{"formula": "Ca2LaTaO6 (calcium lanthanum tantalum oxide)", "sg": "R-3", "xc": "DFT (PBEsol)", "static dielectric constant ε0": 29.1, "experiment": "Ca2LaTaO6 (P21/c): static permittivity = 23 (ceramic, at microwave frequency)"}
{"formula": "La2Co2PbSi", "sg": "P4mm", "case": "on the lattice of La2Co2GeSi", "xc": "DFT (PBEsol)", "lowest Γ-point phonon frequency excluding acoustic modes (imaginary reported as negative) [cm-1]": 78.63}
{"formula": "Y2ZnPt3 intermetallic", "sg": "R-3m", "case": "using the Y2ZnNi3 cell parameters", "xc": "HSE06 hybrid DFT", "density of electronic states g(E) within roughly 0.2 eV on either side of the Fermi level [states/eV per atom]": 0.351}
{"formula": "MgHfZn4 intermetallic", "sg": "P6/mmm", "xc": "rMS-RPBEl", "theoretical VBM–CBM gap [eV]": 0.00}
{"formula": "TiNi2Pt2", "sg": "C2/m", "xc": "optB88-vdW", "remark": "doubtful: it includes the strain energy of another functional's geometry", "E_form [eV/atom]": -0.53}
{"formula": "GaAlN2", "sg": "P4/mmm", "case": "-1% biaxial strain in the (100) plane", "xc": "HSE06+BSE", "589 nm refractive index with excitonic contributions included": 2.503}
{"formula": "Ca4SbAs", "sg": "P4/mmm", "xc": "AM05", "E_form [eV/atom]": -0.78}
{"formula": "BaMgF2 (barium magnesium fluoride)", "sg": "R-3m", "xc": "SOGGA", "density of electronic states g(E) within roughly 0.2 eV on either side of the Fermi level [states/eV per atom]": 0.114, "isotropic shear modulus μ (Hill approximation) [GPa]": 17.63, "Young's modulus (Voigt–Reuss–Hill average) [GPa]": 46.80, "single-crystal elastic constant C11 [GPa]": 69.40, "single-crystal elastic constant C12 [GPa]": 34.66, "single-crystal elastic constant C13 [GPa]": 32.43}
{"formula": "V2MoO8 (vanadium molybdenum oxide)", "sg": "Cmm2", "case": "uniaxially strained by +1% along [001]", "xc": "DFT (PBEsol)", "theoretical smallest direct gap [eV]": 1.331}
{"formula": "PbC2O4", "sg": "C2/c", "xc": "HSE06+BSE", "binding energy Eb of the lowest-energy direct exciton [eV]": 1.761, "589 nm refractive index with excitonic contributions included": 2.020}
{"formula": "Ag5Pt intermetallic", "sg": "Cmmm", "xc": "SevenNet-0 (machine-learned potential)", "E_form [eV/atom]": 0.01}
{"formula": "HfTiMnNi intermetallic", "sg": "P4mm", "xc": "PET-OMat-S (machine-learned potential)", "volume [Å3/atom]": 14.6}
{"formula": "2H-TaSe2", "xc": "rVV10", "remark": "without LO-TO splitting", "maximum zone-center phonon frequency (no LO-TO splitting) [cm-1]": 249}
{"formula": "NaLiNb2O6", "sg": "R3", "xc": "HSE06 hybrid DFT", "theoretical VBM–CBM gap [eV]": 5.60}
{"formula": "tetragonal scheelite BiVO4", "sg": "I41/a", "case": "under biaxial strain of -1.5% in the (110) plane", "xc": "HISS", "theoretical smallest direct gap [eV]": 3.790}
{"formula": "Zn5S3Te2", "sg": "C2", "case": "uniaxially strained by +3% along [010]", "xc": "DSH", "theoretical VBM–CBM gap [eV]": 2.79}